compound; symmetry; system; method; remark; result
GeHf2O8Si; P-4m2, tetragonal; +1.5% (001) biaxial strain, out-of-plane dimension fixed; PET-MAD-S 1.6+D3(BJ) (machine-learned potential); -; "ΔE vs. the undeformed cell 7.154 meV per atom; ⟨σ_∥⟩ (tension positive) 6.284 GPa"
Co5Ga6; Immm; +2% uniaxial strain along [100], other dimensions held; r2SCAN; -; "ΔE vs. the undeformed cell 4.335 meV per atom; uniaxial stress (tension positive) 5.858 GPa"
S; P3221, trigonal; uniaxial strain ∥ [0001]: +1.5%, transverse dimensions constant; PET-OMat-S+D3(BJ) (machine-learned potential); doubtful: it relaxed to a cell whose proportions differ from the given one's by over 8%; "ΔE vs. the undeformed cell 2.023 meV per atom; uniaxial stress (tension positive) 1.844 GPa"
Nb5Pb; Cmmm, orthorhombic; -0.5% (010) biaxial strain; MACE-MPA-0 (machine-learned potential); -; "ΔE vs. the undeformed cell 0.752 meV per atom; ⟨σ_∥⟩ (tension positive) -1.270 GPa"
Mg2Sc2Ti; I4/mmm, tetragonal; [001]–[110] shear strain: +0.75%; PET-OMAD-S (machine-learned potential); doubtful: it relaxed to a cell whose proportions differ from the given one's by over 8%; "ΔE vs. the undeformed cell 0.163 meV per atom; shear stress σ_s 0.326 GPa"
CoFe2Pd; Cmmm, orthorhombic; +1.5% (001) biaxial strain; PBEsol; doubtful; ΔE vs. the undeformed cell 5.187 meV per atom
HfZrNi8As4; Cmmm; -2% biaxial strain in the (100) plane; MACE-MPA-0 (machine-learned potential); -; "ΔE vs. the undeformed cell 9.190 meV per atom; ⟨σ_∥⟩ (tension positive) -5.567 GPa"
CoFe; Cmme; +2.25% shear strain between [010] and [100]; MACE-MPA-0 (machine-learned potential); -; "ΔE vs. the undeformed cell 2.468 meV per atom; shear stress σ_s 3.039 GPa"
NaCl-type TbTe; -; +1% (110) biaxial strain; MACE-MPA-0 (machine-learned potential); -; "ΔE vs. the undeformed cell 1.603 meV per atom; ⟨σ_∥⟩ (tension positive) 0.858 GPa"
Rb4SeTe3; Pm, monoclinic; -1.5% (001) biaxial strain; PET-OMAD-S+D3(BJ) (machine-learned potential); -; "ΔE vs. the undeformed cell 2.024 meV per atom; ⟨σ_∥⟩ (tension positive) -0.680 GPa"
TiSn3Se8; -; sheet, -0.75% uniaxial strain in its plane, at right angles to a shortest lattice vector; PET-OMAD-S (machine-learned potential); -; "ΔE vs. the undeformed cell 0.367 meV per atom; 2D uniaxial stress σ (positive in tension) -0.391 N/m"
Li2HPS4; P1; -3% uniaxial strain along [100]; r2SCAN; -; "ΔE vs. the undeformed cell 1.362 meV per atom; uniaxial stress (tension positive) -0.689 GPa"
BaSn2Te3; P-3m1, trigonal; +2.4% [0001] uniaxial strain; r2SCAN; -; "ΔE vs. the undeformed cell 2.579 meV per atom; uniaxial stress (tension positive) 1.002 GPa"
CoGaNi2O6; R3, rhombohedral; +3% (0001) biaxial strain; MACE-MPA-0 (machine-learned potential); -; "ΔE vs. the undeformed cell 15.19 meV per atom; ⟨σ_∥⟩ (tension positive) 8.026 GPa"
Cu2GaPdSc4; R-3m, rhombohedral; +1% (11-20) biaxial strain, out-of-plane dimension fixed; PET-OMAD-S (machine-learned potential); -; "ΔE vs. the undeformed cell 2.277 meV per atom; ⟨σ_∥⟩ (tension positive) 2.079 GPa"
Ca3O7Ti2; Cmc21, orthorhombic; +1.5% (001) biaxial strain, out-of-plane dimension fixed; r2SCAN; -; "ΔE vs. the undeformed cell 5.798 meV per atom; ⟨σ_∥⟩ (tension positive) 5.382 GPa"
gamma-GaSe; -; +1% [11-20] uniaxial strain; SevenNet-l3i5+D3(BJ) (machine-learned potential); -; "ΔE vs. the undeformed cell 0.509 meV per atom; uniaxial stress (tension positive) 0.660 GPa"
Zn4P6N12S; I-43m; -4.5% uniaxial strain along [111]; PBEsol; -; "ΔE vs. the undeformed cell 18.14 meV per atom; uniaxial stress (tension positive) -10.23 GPa"
CoV5; Cmmm, orthorhombic; -0.75% (001) biaxial strain; MEAM (force field); -; "ΔE vs. the undeformed cell 1.047 meV per atom; ⟨σ_∥⟩ (tension positive) -1.754 GPa"
FeMn3Ni3; R3m, rhombohedral; -0.8% [0001] uniaxial strain; PET-MAD-S 1.6 (machine-learned potential); -; "ΔE vs. the undeformed cell 0.924 meV per atom; uniaxial stress (tension positive) -3.624 GPa"
AlNTi2 MAX phase; -; +1.6% [0001] uniaxial strain; PET-OMat-S (machine-learned potential); -; "ΔE vs. the undeformed cell 2.617 meV per atom; uniaxial stress (tension positive) 3.828 GPa"
N4Rb2TiW; I-4, tetragonal; +1% (001) biaxial strain; PET-OMat-S (machine-learned potential); -; "ΔE vs. the undeformed cell 0.926 meV per atom; ⟨σ_∥⟩ (tension positive) 0.765 GPa"
AsS3Tl3; R3m, rhombohedral; +0.8% (0001) biaxial strain; SevenNet-0 (machine-learned potential); doubtful: it relaxed to a cell whose proportions differ from the given one's by over 8%; "ΔE vs. the undeformed cell 0.072 meV per atom; ⟨σ_∥⟩ (tension positive) 0.056 GPa"
Co2NiCu2; C2/m; +1% uniaxial strain along [010]; PET-OMat-S (machine-learned potential); -; "ΔE vs. the undeformed cell 0.642 meV per atom; uniaxial stress (tension positive) 1.801 GPa"
C2GeSi4; R3m, rhombohedral; +1.5% (0001) biaxial strain; r2SCAN; doubtful; ΔE vs. the undeformed cell 4.019 meV per atom
Cr2Ir; Cmcm, orthorhombic; +3% (001) biaxial strain, out-of-plane dimension fixed; r2SCAN; doubtful; ΔE vs. the undeformed cell 38.80 meV per atom
CaFe2Si2; I4/mmm, tetragonal; -2% [001] uniaxial strain; PBEsol; -; "ΔE vs. the undeformed cell 1.751 meV per atom; uniaxial stress (tension positive) -1.446 GPa"
CuLu3O6; P-1, triclinic; -1.5% [010] uniaxial strain; MACE-MPA-0 (machine-learned potential); -; "ΔE vs. the undeformed cell 2.339 meV per atom; uniaxial stress (tension positive) -4.037 GPa"
Ba3O7Ti2; Imm2, orthorhombic; -1% (010) biaxial strain; PET-MAD-S 1.6+D3(BJ) (machine-learned potential); -; "ΔE vs. the undeformed cell 1.852 meV per atom; ⟨σ_∥⟩ (tension positive) -2.221 GPa"
BFe3; Pnma, orthorhombic; uniaxial strain ∥ [001]: +1.5%, transverse dimensions constant; MACE-MPA-0 (machine-learned potential); -; "ΔE vs. the undeformed cell 2.052 meV per atom; uniaxial stress (tension positive) 4.393 GPa"
Cl4Os; Cmmm, orthorhombic; +2% (001) biaxial strain; PET-OMat-S+D3(BJ) (machine-learned potential); -; "ΔE vs. the undeformed cell 0.571 meV per atom; ⟨σ_∥⟩ (tension positive) 0.259 GPa"
CoPd5; P-6m2, hexagonal; +0.8% (0001) biaxial strain; SevenNet-0 (machine-learned potential); -; "ΔE vs. the undeformed cell 1.687 meV per atom; ⟨σ_∥⟩ (tension positive) 2.204 GPa"